Computed values

Ba2HfMoO6 [Fm-3m, cubic], neutral hafnium vacancy, supercell of 40 atoms / OFR2 (remark: doubtful) / DOS near E_F (about ±0.4 eV): 0.168 states/eV per atom / DOS spin polarization near E_F: -6.52 % / net magnetic moment of the simulation cell (spin only): 1.596 μB / highest spin magnetic moment among all atomic sites: 0.584 μB
HfInRu4Sc2 [C2/m, monoclinic] / r2SCAN / DOS near E_F (about ±0.4 eV): 0.701 states/eV per atom / mixing energy relative to Hf3Ru4In and Sc3Ru4In in the R-3m structure: -22.32 meV atom⁻¹
AsSe3Ti3 [P63/m, hexagonal] / r2SCAN / DOS near E_F (about ±0.4 eV): 0.667 states/eV per atom
PuTe2 [P4/nmm, tetragonal] / r2SCAN / DOS near E_F (about ±0.4 eV): 0.871 states/eV per atom / DOS spin polarization near E_F: 84.59 % / highest spin magnetic moment among all atomic sites: 5.095 μB